With r²SCAN+rVV10, we obtain for PtTiS4 (C2/m) a cohesive energy with spin-orbit coupling of 4.68 eV/atom.